Simulation summary

We ran DD-PBE0 on HSE06 geometries on a Ti–Cl defect pair (Ti(Si)–Cl(C)) in 4H-SiC in P6_3mc (4H polytype, charge +2, spin 1/2, on the quasi-cubic site of C and the quasi-cubic site of Si, about Cs symmetry, nucleus: Si with 4 C at 1.85 to 1.94 Å, 2.67 Å from the atom with the most spin, mean of 2 alike) (remark: the isotropic part lacks core polarization) and found that its A_iso(²⁹Si) is -21.3 MHz and its A_dip(²⁹Si) (A∥ = A_iso + 2A_dip) is -0.89 MHz.